Simulation summary

Task: estimate the r²SCAN, of the electrons alone, at long wavelengths result for zinc-blende NaCl.
Answer: n_max − n_min 0.000 and n 1.431
When NaCl (Fm-3m) is measured, the refractive index is 1.54 (visible).